First-principles data

Formula, Space group, System, Method, Remark, Smallest-magnitude principal value of the ⁴⁷Ti hyperfine tensor [MHz], Principal titanium-47 hyperfine parameter of intermediate magnitude [MHz], ⁴⁷Ti hyperfine matrix eigenvalue with the largest absolute value [MHz], Core-polarization contribution to the ⁴⁷Ti isotropic hyperfine coupling [MHz]
anatase TiO2, "I41/amd, #141", "Sc-for-Ti substitution, charge 0, spin 1/2, about C2v symmetry, nucleus: Ti with 6 O at 1.83 to 2.09 Å, 2.09 Å from the atom with the most spin, mean of 2 alike", HSE06 hybrid DFT, "a lower, rearranged state exists", 2.65, 3.12, 3.24, -1.10